{"formula": "tetragonal Co10B4CTe", "sg": "I422", "xc": "MACE-MPA-0 (machine-learned potential)", "remark": "without LO-TO splitting", "highest-frequency Γ mode without LO–TO splitting [1/cm]": 555}
{"formula": "orthorhombic BN", "sg": "Fmm2", "case": "-3.6% biaxial strain in the (010) plane, other dimensions held", "xc": "rev-vdW-DF2", "avg. NN distance r_NN [Å]": 1.397, "minimum first-shell distance around N [Å]": 1.397, "longest N bond length in the first coordination shell [Å]": 1.397}
{"formula": "tetragonal Ba2FeNbO6", "sg": "P4/mmm", "xc": "SevenNet-l3i5 (machine-learned potential)", "remark": "without LO-TO splitting", "highest-frequency Γ mode without LO–TO splitting [1/cm]": 665}
{"formula": "WMoSe4", "case": "ultrathin sheet", "xc": "HSE06@PBE", "conduction band minimum below the vacuum level [eV]": 3.28}
{"formula": "LiAuSb", "sg": "P4/nmm", "xc": "GGA-PBEsol", "total DOS at the Fermi energy [states/eV per atom]": 0.465}
{"formula": "orthorhombic Mn2Bi3O7", "sg": "Cmc21", "xc": "PBE+U", "magnetic moment [Bohr magnetons per atom]": 0.75}
{"formula": "BaIn2Al2", "sg": "Imm2", "xc": "PBE+SOC", "remark": "doubtful: it includes the strain energy of another functional's geometry", "formation energy per atom [eV atom⁻¹]": -0.31}
{"formula": "ZrTi3Si2Ge2", "sg": "Pm", "case": "-1.5% biaxial strain in the (001) plane", "xc": "GGA-PBEsol", "calculated bandgap [eV]": 0.00}
{"formula": "orthorhombic AlPSe4", "sg": "I222", "xc": "rev-vdW-DF2", "calculated bandgap [eV]": 0.99}
{"formula": "tetragonal KLaSn2O6", "sg": "P4/mmm", "case": "+1% biaxial strain in the (110) plane", "xc": "GGA-PBE", "E_strained − E_unstrained [meV atom⁻¹]": 2.261, "average in-plane normal stress (+ tensile, − compressive) [GPa]": 2.749}
{"formula": "hexagonal WMo2N3", "sg": "P63/mmc", "xc": "r²SCAN", "volume [Å³ per atom]": 10.0}
{"formula": "Te", "sg": "P3121", "xc": "LDA (VWN)", "remark": "doubtful: it includes the strain energy of another functional's geometry", "total-energy difference E − E_C2/m [meV atom⁻¹]": -16.39}